When Pb substituting for In (PbIn) in In₂Ba₂O₅ [#12] (substitution level 1/8) is calculated with PBEsol (remark: doubtful: the moment doesn't fit the electron count, so bands are partly filled on this k-mesh), the net spin magnetic moment per cell is 0.889 Bohr magnetons and the maximum local spin moment is 0.187 Bohr magnetons.